Computed values

compound & space group & system & theory & result \\
\hline
TiW4 & R-3m & - & HSE & mean density of states in a window of roughly ±0.2 eV centred on E$_{F}$ 0.390 states/eV per atom; Voigt–Reuss–Hill shear modulus 109.6 GPa; Hill-averaged Young's modulus 290.7 GPa; stiffness matrix element C11 418.3 GPa; stiffness matrix element C12 217.8 GPa; stiffness matrix element C13 213.1 GPa \\
TaPt$_{2}$SSe$_{5}$ & P3m1 & +0.8% biaxial strain in the (0001) plane & SCAN & mean density of states in a window of roughly ±0.2 eV centred on E$_{F}$ 0.251 states/eV per atom \\